Calculated properties

With HSE06, we obtain for Ag3B5O9 (space group P2_12_12_1) a total magnetic moment per atom of 0.00 μB/atom.
With r2SCAN, we obtain for HfCuSi (space group Pnma) a total magnetic moment per atom of 0.00 μB/atom.
With r2SCAN, we obtain for Ac2Pt2O7 (space group Fd-3m) a total magnetic moment per atom of 0.00 μB/atom.
With r2SCAN+U, we obtain for Cu2SiO4 (space group P42/mcm) a total magnetic moment per atom of 0.00 μB/atom.
Calculations on Li3AgIn4Se4S4 (space group R3m) with r2SCAN+rVV10 yield a total magnetic moment per atom of 0.00 μB/atom.
Calculations on La2RuCN2 (space group Immm) with r2SCAN+rVV10 (remark: the magnetic order is undecided) yield a total magnetic moment per atom of 0.00 μB/atom.
Calculations on Hf5AuBi2 (space group Cmcm) with r2SCAN+rVV10 yield a total magnetic moment per atom of 0.00 μB/atom.
With PBEsol, we obtain for Ca2Cu3Zn8Al6 (space group R-3m) a total magnetic moment per atom of 0.00 μB/atom.